Computed values

- CdTe (F-43m) with P on 6.25% of the Te sites (9.0×10²⁰ cm⁻³), periodic array of neutral dopants, at the undoped r2SCAN+rVV10 lattice, no spin-orbit coupling: TASK on r²SCAN geometries (remark: not checked against measurements) band velocity at E$_{F}$ normalised to the undoped value after correction for band folding by the dopant array 0.99, retained spectral weight (unfolded band, Fermi surface) 88 %, projection of the band onto P atoms at the Fermi surface 8.9 %, site-projected band weight at the Fermi surface (replaced atom, before doping) 5.2 %
- Sb_5 cluster on Si(100)-(2×1) with H on both dimer atoms, one apiece, lowest-energy 3D or upright configuration: r²SCAN+rVV10 closest Sb···Sb contact within the cluster 2.80 Å, min. distance to a surface hydrogen atom 2.90 Å, Bader charge transfer from the cluster to the support (positive when the cluster loses electrons) 0.08 e, net Hirshfeld spin moment of the cluster 1.0 μ_B, adhesion energy of the cluster to the support, without cluster relaxation energy (positive = attractive) 0.60 eV
- initially bare Cu(111), then modified (added F: 9.1 per nm²), recoil ejection of F from the surface, kick along the outward normal to the F atom, which has 3 F-Cu bonds to the surface and is outermost, 0.66 nm² cell at 0 K: r²SCAN molecular dynamics (remark: this method missed its lab check on differences between elements' cohesive energies) threshold energy for recoil ejection 3.97 eV, ratio of threshold recoil energy to frozen-atom removal energy 1.05
- one In atom on free-standing pristine monolayer 1H-WSe$_{2}$, at 4% biaxial tension, initial adsorption site, periodic layer of 81 atoms per supercell: r²SCAN+rVV10 (remark: the spin state depends on the k-mesh) HOMO energy relative to the vacuum level on the atom's side -4.04 eV, E$_{LUMO}$ vs. vacuum level on the side with the atom -3.94 eV
- substitutional W on the Ti site 1.0 Å below the Si-terminated C49-TiSi$_{2}$(021) surface, lattice constants in the order a < c < b: r²SCAN+rVV10 on rescaled rev-vdW-DF2 geometries (remark: the same calculation in rev-vdW-DF2 missed its lab check on pure metals; the real surface would probably be partly covered by its own adatoms) substitution energy E$_{sub}$ (W on the Ti site, elemental solid reference states) 1.20 eV, energy change on moving the impurity to this site from an equivalent site 4.5 Å below the surface -0.42 eV
- perovskite BaTiO3 with 2 Ca for Ba and 2 Hf for Ti in 8 formula units, one quasi-random cell, stress-free, space group Cm, pseudocubic axes a ≤ b ≤ c: DFT-LDA (remark: not checked against measurements; the cell is polar, so this may be a frozen ferroelectric's response; includes local shifts around the defects) ionic polarization P$_{ion}$ (nominal charges) 28.5 μC/cm²
- VSi$_{2}$ (P6$_{2}$22), C40-type, [0001] tensile loading, transverse and shear stresses relaxed: r²SCAN (remark: run without spin, though a magnetic state lies lower at the highest stress) volume change at 1% tensile strain 0.6 %, volume change at 2.5% tensile strain 1.6 %, volume change at 5% tensile strain 3.3 %, volume change at 7.5% tensile strain 5.1 %, volume change at 10% tensile strain 6.9 %, volume change at 12.5% tensile strain 8.8 %
- solid-phase Fe$_{3}$(CO)$_{9}$Te$_{2}$, P$\bar{1}$ molecular crystal with 2 formula units in the primitive unit cell: PBE0-D4//rev-vdW-DF2 (remark: the same calculation in rev-vdW-DF2 missed its lab check on differences between like compounds) static energy of sublimation ΔE$_{sub}$, phonons and molecular vibrations excluded 133.3 kJ mol⁻¹, enthalpy change on sublimation at 298 K 129.1 kJ mol⁻¹, D4 contribution to ΔE$_{sub}$ (static) 152.0 kJ mol⁻¹
- gaseous Rh(CH2CHCH2)2(CH3S): ωB97X-D3(BJ) magnitude of the dipole moment 3.94 D
- amorphous Ga-Zn mixed oxide with a molar Ga-to-Zn ratio of 1:1, O atom (bonded to 1 Ga and 3 Zn; 3.40 Å from the defect) at an O vacancy (charge 0; the missing O was bonded to 4 Zn; nearest metals Zn at 1.8 Å, Zn at 1.8 Å, Zn at 1.9 Å, Zn at 3.0 Å and Ga at 3.3 Å): LAK on r²SCAN geometries (remark: such values missed their lab check; a learned potential made the glass; the sign means little, as η is near 1) oxygen-17 quadrupolar coupling C_Q 2.27 MHz
- monoclinic ZrO2 (P21/c), Os on Zr's site, charge 0, spin 1, about C1 symmetry, nucleus: Zr with 7 O at 2.06 to 2.33 Å, 3.36 Å from the atom with the most spin: HSE (remark: not checked against measurements) quadrupole interaction constant eQV_zz/h for zirconium-91 -26.1 MHz, EFG asymmetry (V$_{xx}$ − V$_{yy}$)/V$_{zz}$ 0.36
- β-Si3N4(0001) with 6.0 NH2 and 6.0 NH per nm², reaction N-SiMe(NMe2)2* + NH3 → N-SiMe(NH2)(NMe2)* + HNMe2 (co-reactant's ligand exchange; following N-H* + SiMe(NMe2)3 → N-SiMe(NMe2)2* + HNMe2; the grafted Si is bonded to one NH of the surface), 1.50 nm² cell: r²SCAN+rVV10 highest occupied orbital energy E$_{HOMO}$ of the reacted slab (vacuum level at zero, any gaseous product desorbed) -4.48 eV, vacuum-referenced LUMO level of the slab after the step and desorption of any gaseous product -0.67 eV, change in outward dipole moment per cell from the pre-reaction to the post-reaction surface (any gaseous product removed) -0.03 e Å
- amorphous indium gallium zinc oxide with an atomic ratio of In:Ga:Zn = 2:3:1, O atom (bonded to 1 In and 2 Ga; 2.94 Å from the defect) at interstitial H (charge -1; as a hydroxyl; nearest metals Zn at 2.4 Å, Ga at 2.6 Å, In at 2.7 Å, In at 2.8 Å and Ga at 3.0 Å): r²SCAN (remark: not checked against measurements; a learned potential made the glass; it may ionize in a larger cell; metals trap two of the electrons, and in HSE06 such forms are almost never as stable as charge +1; without the cell's charged background, about 0.2 eV higher per unit of positive charge; with the core hole its sign may differ) initial-state O 1s core-level shift (CLS) from the mean O binding energy in the defect-free film 0.06 eV, O 1s binding energy shift in the initial-state approximation, relative to the same atom without the defect -0.21 eV
- aqueous-phase Si–Cl bond breaking by F⁻ attack on a Si(SiH$_{3}$)$_{3}$–Cl cluster representing silicon after halogen etching, 1 extra explicit H2O, 1 M etchant, associative mechanism: B3LYP-D4/C-PCM (remark: this method missed its lab check; rough, as its top isn't a saddle; with so few waters the barrier may be far off) free-energy increase ΔG at 25 °C between the two states identified by ωB97M-V as setting the barrier 31.0 kJ mol⁻¹
- rhombohedral perovskite AlLaO$_{3}$, Mn on the Al site (Mn$_\text{Al}$), spin state with total moment 4 μB for defect charge 0 and 5 μB for defect charge -1: HSE (remark: such barriers missed their lab check, and real ones can be far lower) E$_{b}$ (Marcus), electron capture, q = 0 0.04 eV, ΔE$_{b}$ for h⁺ capture (Marcus), initial charge state -1 0.74 eV
- amorphous In-Ga mixed oxide with a molar In-to-Ga ratio of 1:5, O atom (of those within 4 Å) whose 1s level changes most at an O vacancy (charge +2): HSE06 on r²SCAN geometries (remark: such values missed their lab check; a learned potential made the glass; some sites aren't minima in HSE06; most sites include a lasting rearrangement of the glass) mean magnitude of the ¹⁷O quadrupolar coupling constant C_Q over the 4 sites coordinated by 2 In and 2 Ga 3.92 MHz, mean magnitude of the ¹⁷O quadrupolar coupling constant C_Q over the 6 sites coordinated by 1 In and 2 Ga 6.17 MHz
- reaction SiF* → F* + Si* on Si-terminated NbSi2(10-12) precovered with 13.7 Si per nm², 1.53 nm² surface supercell: rev-vdW-DF2 (remark: the layer has a lower arrangement that the search missed; the surface itself rearranges) length of the breaking F-Si bond in the transition state 2.01 Å, absolute value of the transition-state imaginary frequency, frozen slab 178 cm⁻¹, net adsorbate charge at the transition state from Bader analysis -0.64 e, E$_{ZPE}$(TS) − E$_{ZPE}$(IS) -0.04 eV
- monoclinic HfO$_{2}$ (P2$_{1}$/c), Nb on the Hf site neighboring S on the O site (Nb$_\text{Hf}$–S$_\text{O}$), charge -1, spin 1, on the O site with 3 Hf at a mean 2.08 Å, about C1 symmetry, nucleus: Hf with 7 O at 2.05 to 2.26 Å, 3.31 Å from the atom with the most spin: DD-PBE0 on HSE06 geometries net unpaired spin inside the atomic Voronoi polyhedron 0.009 electrons
- Fe/Nb(110), single adatom at a close-packed step: GGA-PBEsol (remark: the adatom is metastable, as it's lower once it enters or rearranges the surface) E(step foot) − E(terrace) -0.797 eV
- product complex of the vapor-phase ligand redistribution RuCl2(CO)3 + Al(CH3)3 → Ru(CH3)Cl(CO)3 + Al(CH3)2Cl, singlet: ωB97X-D3(BJ) d(Al–Cl) for the bond formed by the reaction 2.28 Å, Al-Cl MBO (bond formed on reaction) 0.64
- conversion of surface-bound HCOOH to surface-bound CHOH and one O adatom on Ir(111) with acac preadsorbed at an areal density of 1.9 nm⁻², 1.61 nm² cell, acac: acetylacetonate: rev-vdW-DF2 (remark: this method missed its lab check on clean surfaces' barriers) activation energy from the adsorbed reactant 0.91 eV, E$_{TS}$ − E(separately adsorbed products) 0.80 eV
- gaseous InMe(NEt2), name: (diethylamido)(methyl)indium: binary-encounter-Bethe (BEB) theory on G0W0 levels//ωB97X-D3(BJ) (remark: not checked against measurements) electron kinetic energy at the ionisation cross-section peak (E$_{peak}$) 72 eV
- AlOs (Pm$\bar{3}$m), dissolved In, Δμ$_{i}$ ≤ 0 and vacancy E$_{f}$ ≥ 0 as the only bounds on the rich limits, no limits from other compounds: r²SCAN (remark: this method missed its lab check; this route is in doubt) equilibrium activation energy Q for diffusion via Os vacancies in the Os-rich limit, measured from its lowest-energy site 4.27 eV, Q (V_Al mechanism, equilibrium, Os-rich, from the most stable site) 6.60 eV, Q (V_Os mechanism, equilibrium, Al-rich, from the most stable site) 3.39 eV, equilibrium activation energy Q for diffusion via Al vacancies in the Al-rich limit, measured from its lowest-energy site 9.26 eV
- Ta (Im-3m), Hf on Ta's site: r²SCAN (remark: the same calculation in PBEsol missed its lab check) relaxation volume ΔV$_{rel}$ 3.4 Å3, dE_f/dε for biaxial strain in the (110) plane, tension positive -42 meV/%, strain derivative of the defect formation energy under uniaxial tension along [100] -11 meV/%
- AlH$_{2}$Cl adsorbed on the Al-terminated NiAl(100) surface: rev-vdW-DF2 ΔZPE of adsorption 0.06 eV, net Bader charge of the adsorbate -1.13 e, adsorption-induced work function shift Δφ for a surface area of 1.0 nm² per adsorbate 0.73 eV, ω$_{max}$ of the adsorbate (harmonic) 1491 cm⁻¹
- Ge(111), with one H on each top Ge atom, etch step (*Ge)GeH2F + HCl(g) → *GeH + GeH2ClF(g) (HCl breaking the last Ge-Ge back bond), 1.25 nm² cell: HSE06-D3(BJ)//r²SCAN+rVV10 with a CCSD(T) cluster correction (remark: r2SCAN+rVV10 missed its lab check on barriers) activation barrier relative to the adsorbed reactants 1.77 eV, E(TS) − E(separated reactants) 1.47 eV, transition-state energy relative to the adsorbed products 1.77 eV
- single Al adatom at an Ag-substituted A-type step of Al(111), with every second edge atom replaced by Ag: RPBE (remark: the same calculation in r2SCAN+rVV10 missed its lab check on metal adatoms; the adatom is metastable, as it's lower once it enters or rearranges the surface; the added element's arrangement is assumed) E$_{ads}$(step foot) relative to the gas-phase atom (negative = exothermic) -2.977 eV
- bare AlN(10-10), Cl atom (bonded to Si, and to Al of the surface) of intact adsorbed SiHCl3, coverage 1.08 per nm²: HSE06 ΔSCF on r²SCAN+rVV10 geometries (remark: its lab check passed, but had no case like this; partly dissociated, with a bond stretched by over 18%; at best metastable, as a reacted form is lower) BE(Cl 2p3/2) relative to E$_{vac}$ of the surface prior to adsorption (single-line experimental calibration) 204.19 eV
- amorphous InGaZnO$_{4}$ with 6.9 OH/nm², band of the bend of OH bonded to two Zn (one mode per cell) at the reacting site before the step O-HfCl3* + H2O → O-HfCl2(OH)* + HCl (earlier: HfCl4 binds at O-H and loses Cl as HCl), 1.2 nm² supercell: r²SCAN+rVV10 (remark: such values missed their lab check in r2SCAN+rVV10; one small patch, and a learned potential made the glass; other bonds also changed, which the equation doesn't show) harmonic vibrational wavenumber ν̃ 802 cm⁻¹, harmonic wavenumber with deuterium substituted for hydrogen 596 cm⁻¹
- protonolysis reaction RhCl3 + CH3C(O)OH → Rh(CH3C(O)O)Cl2 + HCl in the gas phase: ωB97M-V//ωB97X-D3(BJ) (remark: this method missed its lab check on transition metals' reaction enthalpies; a ground state's spin is unsure) ΔH$_{r}$(T = 298 K) -26.5 kJ mol⁻¹, Δ$_{r}$G(100 °C, 1 bar) -20.4 kJ mol⁻¹, Δ$_{r}$G(200 °C, 1 bar) -18.7 kJ mol⁻¹, Δ$_{r}$G(300 °C, 1 bar) -17.2 kJ mol⁻¹, Δ$_{r}$G(400 °C, 1 bar) -15.8 kJ mol⁻¹
- vitreous La$_{2}$Si$_{2}$O$_{7}$, reaction La-O + H2 → La-H + H-O of one molecule with one La-O bond, one 2.36 Å bond screened for low saddle-point and product energies, nearest neighbours 7 O for the attacked La and 3 La for the leaving O, whose remaining bonds lie 109° and 110° from this one: PBE0-D3(BJ) on r²SCAN+rVV10 geometries (remark: barely checked against measurements; a learned potential made the glass; probably about 0.2 eV too low, to judge by coupled cluster on molecules; the search is unsure in glasses with a metal; includes the molecule's move from another atom, where it may react more easily; the attacked bond doesn't fully break) barrier height from the molecule's lowest-energy configuration adjacent to the bond 0.35 eV
- aqueous cleavage of the Si-O bond of Si(OH)-O at a corner of the cube Si8O12, whose other corners bear H (a cluster model of SiO2) by F⁻, associative pathway, 3 additional explicit waters, etchant concentration 1 mol/L: ωB97M-V/SMD//B3LYP-D4 (remark: this method missed its lab check) contribution of the gas-phase electronic energy to Δ‡G at T = 25 °C -115.3 kJ mol⁻¹, implicit solvation contribution to the free energy barrier at 25 °C 99.9 kJ mol⁻¹, ZPE correction to the activation free energy at 25 °C 13.3 kJ mol⁻¹, thermal enthalpy contribution to ΔG‡ at 25 °C -4.3 kJ mol⁻¹, entropic contribution (−TΔS‡) to the Gibbs free energy of activation at 25 °C 68.4 kJ mol⁻¹